AlIn3N2PAs (P1), -1% uniaxial strain along [001] / TASK / calculated direct band gap 1.172 eV
Cs2AuAlH6 (#8), on the lattice of Cs2AuGaH6 / r²SCAN / calculated direct band gap 4.398 eV